Calculated properties

crystal  system  method  remark  quadrupole coupling C_Q of ⁶⁷Zn [MHz]
amorphous multicomponent oxide with In, Ga and Zn cations in a mole ratio of 5:1:6  Zn atom (bonded to 4 O; to 5 O without the defect; 3.73 Å from the defect) at interstitial H (charge +1; as a hydroxyl; nearest metals In at 2.6 Å, In at 2.7 Å, In at 2.7 Å, Zn at 2.9 Å and Ga at 2.9 Å)  LAK on r2SCAN geometries  such values missed their lab check; a learned potential made the glass; includes a lasting rearrangement of the glass  24.5